DFT results

wurtzite AlN in P63mc, Tc on Al's site, charge -2, spin 2, about Cs symmetry, nucleus: N with 3 Al at 1.81 to 1.82 Å and 1 Tc at 2.28 Å, 2.28 Å from the atom with the most spin, mean of 2 alike
functional: HSE06 hybrid DFT
site-projected net spin of p character (PAW sphere): 0.040 electrons

Ta2AlC in P63/mmc, No. 194, Cl at an interstitial site, lowest-energy site, Cl coordinated by 2 Ta and 3 Al, Cl from HCl with H2 as by-product
functional: r2SCAN meta-GGA
remark: not checked against measurements
solution energy E_sol excluding zero-point energy: 3.12 eV
solution energy E_sol including zero-point energy: 3.12 eV

wurtzite gallium nitride in P63mc, No. 186, Rh at an interstitial site, charge +2, spin 1/2, about Cs symmetry, nucleus: Ga with 4 N at 1.94 Å, 4.19 Å from the atom with the most spin
functional: DD-PBE0 on HSE06 geometries
remark: the isotropic part lacks core polarization
A_iso(⁶⁹Ga): 156 MHz
⁶⁹Ga anisotropic hyperfine parameter b (A∥ = a + 2b): 13.1 MHz

diamond cubic Si in Fd-3m, As on Si's site next to S on Si's site, charge 0, spin 1/2, about Cs symmetry
functional: DD-PBE0 on HSE06 geometries
remark: the cell is far too small for this state
spin population summed over all As atoms: 0.01 electrons
spin population summed over all S atoms: 0.03 electrons
spin population summed over all Si atoms: 0.96 electrons

dissociation of adsorbed Si2H6 into adsorbed SiH3SiH2 and H on F-precovered Ru(0001) (11.8 F atoms per nm²), cell cross-section 1.02 nm^2
functional: harmonic transition-state theory on optB88-vdW//rev-vdW-DF2
remark: the same calculation in rev-vdW-DF2 missed its lab check on clean surfaces' barriers; it may split as it lands; the barrier may be too high, as the path starts above the reactants' lowest state; an earlier saddle may be higher
lg(k_fwd/s⁻¹) at 200 °C: 6.0
lg(k_fwd/s⁻¹) at 300 °C: 7.4
lg(k_fwd/s⁻¹) at 400 °C: 8.4

zinc-blende gallium phosphide, defect pair of Cd incorporated on the Ga sublattice and H at an interstitial site, charge -1, spin 1/2, about C3v symmetry, nucleus: Ga with 4 P at 2.33 to 2.37 Å, 7.75 Å from the atom with the most spin, mean of 3 alike
functional: HSE06 hybrid DFT
remark: this charge is never the stable one; the isotropic part lacks core polarization
A_iso(⁶⁹Ga): 45.2 MHz
⁶⁹Ga anisotropic hyperfine parameter b (A∥ = a + 2b): 1.69 MHz

amorphous Ga-Zn mixed oxide with a molar Ga-to-Zn ratio of 5:1, Ga atom (bonded to 5 O; 3.85 Å from the defect) at an O vacancy (charge 0; the missing O was bonded to 3 Ga; nearest metals Ga at 1.5 Å, Ga at 1.6 Å, Ga at 2.2 Å, Ga at 3.1 Å and Zn at 3.5 Å)
functional: LAK on r2SCAN geometries
remark: such values missed their lab check; a learned potential made the glass
⁷¹Ga quadrupole coupling C_Q (eQV_zz/h): 10.0 MHz

GaAl7N8 in Cm, No. 8, Li incorporated on the Ga sublattice, ordered compound, μi set to the pure elements
functional: rev-vdW-DF2 with HSE06 band edges
remark: not checked against measurements
energy of defect formation with the Fermi level at the gap centre: 1.94 eV
favored charge state for the Fermi level at the gap center: -2 e

Si_Hf defect near the interface between amorphous HfO2 and the amorphous In3GaZn2O8 beneath it, d = 2.5 Å from interface 1 into a-HfO2, local coordination 8 × O
functional: HSE06 hybrid DFT
remark: one site in one model; involves a charge at which the stack's own anions bond to each other; not converged with the cell's size; this method missed its lab check
effective correlation energy U for defect charge q = +3: -0.22 eV
effective correlation energy U for defect charge q = +2: 1.26 eV
effective correlation energy U for defect charge q = +1: -0.67 eV

hexagonal La2O3 in P-3m1, Al on La's site next to Sr on La's site, charge 0, spin 1/2, about C1 symmetry, nucleus: Sr with 6 O at 2.39 to 2.81 Å, part of the defect, 5.46 Å from the atom with the most spin
functional: DD-PBE0 on HSE06 geometries
remark: a lower, rearranged state exists
CQ(⁸⁷Sr): 86.7 MHz
Voronoi spin population of the atom: 0.000 electrons

Ir atom dissolved interstitially in amorphous CaMgSi2O6, charge state +2, averaged over the lowest-energy site in each cell
functional: r2SCAN meta-GGA
remark: a learned potential made the glass
electrons lost by Ir according to Bader charge analysis: 0.93 e
total magnetization: 1 Bohr magnetons

argutite (germania), Rh incorporated on the Ge sublattice, overall spin moment 2 μB when the defect charge is +1, 1 μB when it is 0
functional: HISS
remark: this method missed its lab check
ε(+1/0) − Ev: 0.87 eV
Ec − ε(+1/0): 4.17 eV

clean Mo(110), C atom (in C10H24N3W; bonded to 3 H and C; one of 6 alike) of reacted W(NtBu)2(NMe2)2 (split into C10H24N3W (on Mo) and C2H6N (on Mo)), 0.65 nm⁻² coverage
functional: r2SCAN on r2SCAN+rVV10 geometries
remark: other products may be lower; the hole is probably overscreened in this small cell; a charge-transfer final state, so the main line may lie higher
Bader charge on core-ionised C, counting the hole's positive charge: -1.10 e
Bader electron gain ΔN of the adsorbate in response to core ionization (overestimates the transferred charge): 0.67

a bilayer of α-In2Se3-type In2Te3 (fourfold side down) on α-In2Se3-type In2Te3 (fourfold side up) sliding from AcBbA BcCaB to AcBbA CaAbC stacking, sites lettered from the bottom, anions in capitals
functional: r2SCAN+rVV10
remark: not checked against measurements; a layer's own planes slip at some shifts, so it may keep its form only by symmetry; a change to the β form may be easier than sliding
potential energy barrier for sliding one layer over the other: 23.31 meV per unit cell
interlayer slip barrier per unit interface area: 1.439 meV Å⁻²

gallium arsenide in F-43m, No. 216, ordered alloy with tellurium at a site fraction x = 1/8 on the arsenic sublattice, electrically neutral F-43m cell of Ga8As7Te, tensile test along [111], fully relaxed apart from the imposed strain
functional: r2SCAN meta-GGA
remark: not checked against measurements; earlier instabilities weren't tested
ideal tensile strength σ_ideal at the first Cauchy stress maximum: 10.2 GPa
engineering tensile strain at peak stress: 15 %
relative change in ideal tensile strength (ITS) compared with the undoped material: -22.6 %

reaction 5 MoCl5(g) + 37/4 SiH2Cl2(g) → Mo5Si3(s) + 25/4 SiCl4(g) + 37/2 HCl(g)
functional: optB88-vdW//rev-vdW-DF2
remark: this method missed its lab check, putting depositions too far uphill
electronic energy of reaction: -3.02 eV
free energy change of the reaction at 200 °C, 1 bar of each gas: -8.46 eV
free energy change of the reaction at 300 °C, 1 bar of each gas: -9.52 eV
free energy change of the reaction at 400 °C, 1 bar of each gas: -10.59 eV